First-principles data

r2SCAN+rVV10 predicts that the Cu/o-Hf₀.₅Zr₀.₅O₂/Cu stack in short circuit ((001)-oriented Pca2_1 film, (111)-oriented metal) (8 cation planes thick, ordered alloy, fcc Cu strained to fit the film, abrupt single-domain model, polarization counted from cubic fluorite, at the interface that the polarization points toward) (remark: not checked against measurements; the film reconstructed here) has an areal density of contacts between oxygen in the film and copper in the electrode of 5.0 per nm², a d_min(O_film–Cu_electrode) of 2.15 Å, a mean contact distance between the film's oxygen and the electrode's copper atoms of 2.25 Å, an areal density of contacts between hafnium in the film and copper in the electrode of 15.1 per nm², a d_min(Hf_film–Cu_electrode) of 2.75 Å and a mean contact distance between the film's hafnium and the electrode's copper atoms of 3.14 Å.

PBEsol + Boltzmann transport with a constant mean free path predicts that low-temperature Ni₃Sn₂ (r2SCAN structure, axes b < a < c) (remark: not checked against measurements) has a [ρ(B) − ρ(0)]/ρ(0) (orbital, B ⊥ J, mean of three axes, Bλ = 100 T nm) of 4.6 %, a [ρ(B) − ρ(0)]/ρ(0) (orbital, B ⊥ J, mean of three axes, Bλ = 1000 T nm) of 85 %, a longitudinal orbital MR ratio [ρ(B) − ρ(0)]/ρ(0) at Bℓ = 100 T nm, three-axis mean of 2.4 % and a longitudinal orbital MR ratio [ρ(B) − ρ(0)]/ρ(0) at Bℓ = 1000 T nm, three-axis mean of 34 %.

ωB97M-V//ωB97X-D3(BJ) gives the gas-phase dissociative electron attachment e⁻ + MoCp(allyl)(CO)2 → MoCp(CO)2 + allyl⁻ (remark: not checked against measurements) a thermodynamic threshold (T = 0 K) of 2.88 eV.

binary-encounter-Bethe (BEB) theory on Hartree-Fock orbitals with an ωB97M-V threshold predicts that gaseous BCl2(NMe2) (name: dichloro(dimethylamino)borane) (remark: not checked against measurements) has a σ_max (total electron-impact ionization) of 15.0 Å² and a peak position of the electron-impact ionization cross section of 75 eV.

RPBE//r2SCAN+rVV10 gives the reaction NiBr* + Cl* + HBr(g) → NiBr2* + HCl(g) at a top Ni atom (originally bonded to 5 Cl) on NiCl2(10-14) (1.44 nm² cell) (remark: not checked against measurements) a reaction energy of ligand uptake of -0.09 eV.

transition-state theory on r2SCAN+rVV10 predicts that the reaction HBpin → C6H12BO2* + H* (by C-H scission; HBpin = pinacolborane) on bare W(110) surface (1.13 nm² cell, gas at 10 Pa) (remark: this method missed its lab check on sticking probabilities; with estimated vibrations) has a log10 A (s⁻¹), reaction from the adsorbed state, 250 °C of 13.4 and a log10(k/s⁻¹) from the adsorbed state at 250 °C of 8.5.

r²SCAN predicts that P on Si sites at the (211) twin boundary in C11b MoSi₂ (substituting on the most open Si site, one solute atom per 0.85 nm²) (remark: not checked against measurements) has a solute segregation energy, referenced to a substitutional site in bulk MoSi₂ (negative values favour segregation) of -0.03 eV.

rev-vdW-DF2 predicts that the EtCp-covered Ru(10-15) surface (2.4 ligands/nm²) with one H adatom added (1.69 nm² cell) (remark: this method missed its lab check on clean surfaces) has a formation energy relative to H₂(g) of -0.52 eV.

r2SCAN+rVV10 predicts that a surface O atom (bonded to H, Ga and Zn, and to Mo of the adsorbate; 0.3 Å below the adsorbate-free surface's top heavy atom) beside intact adsorbed MoO2Cl2 on amorphous InGaZnO₄ with a surface OH density of 6.9 nm⁻² (coverage 0.86 per nm²) (remark: one small patch, and a learned potential made the glass; the surface is metastable, as it has a lower form; partly dissociated, with a bond stretched by over 18%; at best metastable, as a reacted form is lower; a bond of the surface opens) has an O-H bond distance of 0.97 Å, an O-Ga bond distance of 2.02 Å, an O-Zn bond distance of 2.19 Å and a length of the O-Mo bond to the adsorbed species of 2.27 Å.

r2SCAN+rVV10 gives Ga adatom on a free-standing 1T-SnS₂ monolayer with a nearest-neighbour S divacancy across the layer, one vacancy in the top and one in the bottom face (where it lands) (remark: this method missed its lab check) an out-of-plane distance from the centre plane of the sheet of 2.67 Å.

GGA-PBEsol predicts that a substitutional S impurity in body-centered cubic Mo (remark: a doubtful electronic state; this method missed its lab check) has a minimum principal component of the elastic dipole tensor (positive = expansive) of -6.4 eV, a P2, elastic dipole tensor eigenvalue with P1 ≤ P2 ≤ P3 (positive for expansion) of -6.2 eV and a largest principal value of the elastic dipole tensor (positive for lattice expansion) of -6.2 eV.

LC-ωPBE-D3(BJ)/SMD//B3LYP-D4 with no outer waters gives the aqueous conversion of [MoO2(C2H3O2)(C2H4O2)(OH)(H2O)] (distorted octahedral, singlet, ligand bound by 2 carboxyl O, protonated at carboxyl O) to [MoO2(C2H3O2)(C2H4O2)(OH)] (octahedral, singlet, ligand bound by 3 carboxyl O, protonated at carboxyl O) (balanced by liquid water; ligand, in any protonation state: acetate) (remark: not checked against measurements) a standard ΔG at 25 °C of -13.8 kJ/mol.